non-crystalline SiO2 with 4.1 surface OH groups per square nanometer, reaction O-H* + Hf(NMe2)4 → O-Hf(NMe2)3* + HNMe2 (Hf(NMe2)4 = tetrakis(dimethylamido)hafnium) at a full inhibitor layer of bis(dimethylamino)dimethylsilane (bound by SiMe2(NMe2)2 + H* → SiC4H12N* + C2H7N; 2.1 per nm²), less one molecule per cell,, 1.45 nm² slab cell, gas phase at 10 Pa; transition-state theory on HSE06-D3(BJ)//r2SCAN+rVV10 (remark: not checked against measurements; one patch of a glass that a learned potential made; the reference layer relaxed to a lower form; the slab has a lower form; with estimated vibrations); Ea for desorption of the gaseous product (Arrhenius, 250 °C): 0.41 eV; log10 k_des (k_des in s⁻¹) for the gaseous product at 250 °C: 12.9